First-principles data

PBEsol run on Rh, substitutional vanadium dopant, V doping level: 12.5% finished: density of states within about 0.4 eV of the Fermi level = 1.061 states/eV per atom
PBEsol run on Y2Rh4AlGe3 [P-4m2, tetragonal] finished: density of states within about 0.4 eV of the Fermi level = 0.579 states/eV per atom, shear modulus (Hill average) = 35.38 GPa, Young's modulus (Hill average) = 98.53 GPa, elastic constant C11 = 177.1 GPa, elastic constant C12 = 142.9 GPa, elastic constant C13 = 134.0 GPa
mBEEF run on RuCoGaSi [F-43m, cubic], neutral gallium-on-silicon antisite defect (GaSi), 32-atom supercell finished: density of states within about 0.4 eV of the Fermi level = 0.373 states/eV per atom
HSE06 run on SrIr2Zn [R-3m], Fe substituting for Ir, 1 in 16 finished: density of states within about 0.4 eV of the Fermi level = 0.373 states/eV per atom, spin polarisation near the Fermi level = 4.93 %, net spin moment of the cell = 1.526 μB, largest spin moment on one atom = 3.089 μB
PBEsol run on LaRhSi2 [C2/c, monoclinic], barium-for-lanthanum substitution (BaLa), substitution level 1/8 finished: density of states within about 0.4 eV of the Fermi level = 0.558 states/eV per atom
HSE06 run on PtNi2Cu3Al6 [Fmm2], Fe substituting for Al (next to 6 Al, 2 Cu, 4 Ni and 2 Pt), 1 in 12 finished: density of states within about 0.4 eV of the Fermi level = 0.212 states/eV per atom, spin polarisation near the Fermi level = -7.69 %, net spin moment of the cell = 3.782 μB, largest spin moment on one atom = 3.408 μB
PBEsol run on BaSrZn2 [P4/mmm, tetragonal], neutral interstitial hydrogen atom (H(i)), 32-atom supercell finished: density of states within about 0.4 eV of the Fermi level = 0.700 states/eV per atom
HSE06 run on Nb2AlC MAX phase [P63/mmc], Fe substituting for Nb, 1 in 16 finished: density of states within about 0.4 eV of the Fermi level = 0.286 states/eV per atom, spin polarisation near the Fermi level = -4.32 %, net spin moment of the cell = 3.706 μB, largest spin moment on one atom = 3.369 μB
r2SCAN run on Ta3V2C5 [C2/m, monoclinic] finished: density of states within about 0.4 eV of the Fermi level = 0.352 states/eV per atom
r²SCAN+SOC run on Sc2CuGa2 [P4/mbm], neutral Sc-on-Ga antisite, 30-atom cell finished: density of states within about 0.4 eV of the Fermi level = 0.574 states/eV per atom
PBEsol run on Pd2SnSe3 [P-3], neutral He interstitial, 36-atom cell finished: density of states within about 0.4 eV of the Fermi level = 0.474 states/eV per atom
PBEsol run on Ti4FeCoIn2 [P-1] finished: density of states within about 0.4 eV of the Fermi level = 0.880 states/eV per atom, energy of mixing from Ti2CoIn and Ti2FeIn in the C2/m structure = 2.322 meV/atom
LDA run on NbMoN [P4/nmm], neutral Mo vacancy, 24-atom cell finished: density of states within about 0.4 eV of the Fermi level = 0.456 states/eV per atom
r²SCAN+SOC run on Hf5ZrC3N3 [Amm2, orthorhombic], neutral carbon-on-nitrogen antisite defect (CN) (next to 5 Hf and 1 Zr), 24-atom supercell finished: density of states within about 0.4 eV of the Fermi level = 0.194 states/eV per atom
r²SCAN+SOC run on NbMo7 [R-3m, rhombohedral] finished: density of states within about 0.4 eV of the Fermi level = 0.509 states/eV per atom
HSE06 run on Ga3NAsSb [Cm, monoclinic], neutral antimony-on-gallium antisite defect (SbGa) (site 1 of 3), 36-atom supercell finished: density of states within about 0.4 eV of the Fermi level = 0.126 states/eV per atom
r2SCAN run on Y4P4Te3Se [Cm, monoclinic] finished: density of states within about 0.4 eV of the Fermi level = 0.252 states/eV per atom, energy of mixing from YPSe and YPTe in the P21/m structure = 19.75 meV/atom
r²SCAN+SOC run on Nb3Te4 [P63/m, hexagonal] finished: density of states within about 0.4 eV of the Fermi level = 0.406 states/eV per atom
PBEsol run on BaSr2Cu [R3m, rhombohedral], neutral copper-site vacancy (VCu), 28-atom supercell finished: density of states within about 0.4 eV of the Fermi level = 1.083 states/eV per atom
optB88-vdW run on Nb2WAlC2 [P63mc, hexagonal], neutral aluminum-on-tungsten antisite defect (AlW), 48-atom supercell finished: density of states within about 0.4 eV of the Fermi level = 0.369 states/eV per atom
optB88-vdW run on SrMg4Y3 [P4/mmm, tetragonal] finished: density of states within about 0.4 eV of the Fermi level = 1.032 states/eV per atom
HSE06 run on Pd3NiSi4 [Pm], Ga substituting for Si (site 2 of 4), 1 in 16 finished: density of states within about 0.4 eV of the Fermi level = 0.219 states/eV per atom
r2SCAN run on Ti5InBi2 [C2/c, monoclinic], neutral indium-on-bismuth antisite defect (InBi), 32-atom supercell finished: density of states within about 0.4 eV of the Fermi level = 0.926 states/eV per atom
r2SCAN run on TiPt2Al [P4/mmm, tetragonal], neutral aluminum-site vacancy (VAl), 32-atom supercell finished: density of states within about 0.4 eV of the Fermi level = 0.621 states/eV per atom